Calculated properties

[r²SCAN+rVV10] LaCuTeS (#166): formation energy per atom = -1.40 eV atom⁻¹
[DFT (r2SCAN)] Ba2Pt4ZnIn3 (#115): formation energy per atom = -0.75 eV atom⁻¹